Simulation summary

1. model of the nitrided Si(110)–SiO₂ interface, Si atom (bonded to 3 O at 1.61 to 1.64 Å and 1 N at 1.74 Å; 4.3 Å into the amorphous SiO2 from the interface) in a stack: r2SCAN ΔSCF on HSE06 geometries (remark: atoms' shifts narrowly missed their lab check; one small model of the interface; the frozen core made Si's shifts 12% too large in test molecules; includes this model's interface dipole) ΔEB(Si 2p) referenced to the average line position inside the silicon 3.71 eV
2. c-silicon, Pt interstitial, charge 0, atom: Si with 4 Si at 2.31 to 2.52 Å and 1 Pt at 2.40 Å, 2.4 Å from the defect: PBEsol ΔSCF on r2SCAN geometries (remark: such values missed their lab check; one k-point can split like atoms by about 0.3 eV; the frozen core may make Si's shifts 10 to 20% too large) Si 2p core-level shift relative to the perfect crystal 0.09 eV